With HSE06, we obtain for an added C atom (bonded to 1 O at 1.39 Å and 2 Si at 1.79 to 1.94 Å; 1.8 Å into the amorphous SiO2 from the interface at the C face (000-1) of 4H-SiC) at interstitial C (charge -1; spin moment 1 μB; 1.8 Å into the amorphous SiO2 from the interface at the C face (000-1) of 4H-SiC) in a stack of SiO2 on polar 4H-SiC surfaces (remark: one small model of the interface) a net charge on C from ground-state IAO population analysis of -0.48 e.